Simulation summary

* SrYAl4 (F-43m): DFT-LDA density of states within about 0.4 eV of the Fermi level 0.541 states/eV per atom
* Ti3MoCuNi (I4/mmm): AM05 density of states within about 0.4 eV of the Fermi level 1.126 states/eV per atom
* Nb3Ag2 (Fmmm): GGA-PBEsol (remark: doubtful: it relaxed to a cell whose proportions differ from the given one's by over 8%) density of states within about 0.4 eV of the Fermi level 0.638 states/eV per atom, highest zone-centre vibration of the computed cell 248.1 cm⁻¹
* Cr2MoFe6Si3 (Immm): optPBE-vdW density of states within about 0.4 eV of the Fermi level 0.992 states/eV per atom, spin polarisation near the Fermi level 80.06 %, largest spin moment on one atom 1.603 μB
* Ti2CrN (P-3m1): GGA-PBEsol density of states within about 0.4 eV of the Fermi level 0.810 states/eV per atom, shear modulus (Hill average) 68.85 GPa, Young's modulus (Hill average) 180.0 GPa, elastic constant C11 314.8 GPa, elastic constant C12 132.6 GPa, elastic constant C13 57.78 GPa
* NbNi2 (Cmcm): GGA-PBEsol density of states within about 0.4 eV of the Fermi level 0.679 states/eV per atom
* Cd2SnHgS2Te2 (Cm): GGA-PBEsol density of states within about 0.4 eV of the Fermi level 0.110 states/eV per atom
* ordered Hf0.5Zr0.5B2 (Pmmm), 1 + 1 superlattice: AM05+SOC density of states within about 0.4 eV of the Fermi level 0.099 states/eV per atom
* Nb6C2N (P312): GGA-PBEsol density of states within about 0.4 eV of the Fermi level 0.407 states/eV per atom, shear modulus (Hill average) 132.8 GPa, Young's modulus (Hill average) 341.2 GPa, highest zone-centre vibration of the computed cell 664.0 cm⁻¹, energy of mixing from Nb2N and Nb2C in the P-31m structure -12.88 meV/atom, Poisson's ratio (Hill average) 0.284
* Cd7Se5Te2 (R-3m): r²SCAN density of states within about 0.4 eV of the Fermi level 0.172 states/eV per atom
* TiTaC2 (P4mm): WC density of states within about 0.4 eV of the Fermi level 0.296 states/eV per atom
* InGa2N2As (Cm): LAK density of states within about 0.4 eV of the Fermi level 0.034 states/eV per atom
* Zr4Ti4SiGe3 (I4mm): N12-SX density of states within about 0.4 eV of the Fermi level 0.536 states/eV per atom
* V3Ta2MoC6 (P4mm): r²SCAN density of states within about 0.4 eV of the Fermi level 0.470 states/eV per atom
* Hf2ZrRh6Ga3 (Immm): SG4 density of states within about 0.4 eV of the Fermi level 0.296 states/eV per atom, energy of mixing from HfRh2Ga and ZrRh2Ga in the I4/mmm structure -0.193 meV/atom
* scandium trialuminide (ScAl3) (R-3m): HSEsol density of states within about 0.4 eV of the Fermi level 0.268 states/eV per atom
* Ba2SrLaO4 (C2/m): DFT-LDA density of states within about 0.4 eV of the Fermi level 0.234 states/eV per atom
* Ca3Ga6BiSb2 (C2/m): r²SCAN density of states within about 0.4 eV of the Fermi level 0.381 states/eV per atom
* HfNbSi2O7 (C2), on the lattice of HfVSi2O7: DFT-LDA density of states within about 0.4 eV of the Fermi level 0.461 states/eV per atom
* LaAu2ZnSn (F222): HSE density of states within about 0.4 eV of the Fermi level 0.425 states/eV per atom
* Ca3W2N6 (I4/mmm), -1.2% biaxial strain in the (001) plane: MS1 density of states within about 0.4 eV of the Fermi level 0.083 states/eV per atom
* LuTi2Co3 (P4/mmm): r²SCAN density of states within about 0.4 eV of the Fermi level 0.430 states/eV per atom, spin polarisation near the Fermi level 60.25 %, largest spin moment on one atom 1.331 μB
* Nb2Ta (C2/m): optB88-vdW density of states within about 0.4 eV of the Fermi level 1.369 states/eV per atom
* Zn2Co2N (P4/mmm): r²SCAN density of states within about 0.4 eV of the Fermi level 0.567 states/eV per atom, spin polarisation near the Fermi level -40.92 %, highest zone-centre vibration of the computed cell 628.2 cm⁻¹, largest spin moment on one atom 0.898 μB